| Compound | Space group | System | Method | Lowest zone-centre optic mode frequency (negative when imaginary) [cm^-1] |
|---|---|---|---|---|
| copper(II) sulphide | P4_2/mmc | - | PBEsol | 128.3 |
| orthorhombic CaCl2 | Pnnm | - | PBEsol | 44.13 |
| Pb3S2Te | P-3m1 | - | PBE | 19.53 |
| HfWSe4 | Pc | - | PET-MAD-S 1.6 (machine-learned potential) | 47.63 |
| β-trisilicon tetranitride | - | - | SevenNet-l3i5 (machine-learned potential) | 161.9 |
| ordered Ge0.25Si0.75 | P3m1 | (0001)-plane biaxial strain: -2.4% | PBE | 86.93 |
| ZrSnS4 | - | sheet, uniaxial strain of +2% in the sheet plane, transverse to the shortest primitive vector, no Poisson relaxation | PBE | 26.45 |
| MgZn3Se4 | Cm | - | SevenNet-l3i5+D3(BJ) (machine-learned potential) | 44.29 |